Formula	Space group	Functional	Remark	Heat of formation [eV atom⁻¹]
WRh3Al2	P4/mmm, #123	r2SCAN+SOC	doubtful: it includes the strain energy of another functional's geometry	-0.79
MnNb5Ge2	P-4m2, #115	PET-OMat-S (machine-learned potential)	-	-0.22
Ba3Mg2	P4/mmm	OFR2	doubtful: it includes the strain energy of another functional's geometry	-0.04
FePtCu	Imm2, #44	r2SCAN	doubtful: it includes the strain energy of another functional's geometry	-0.19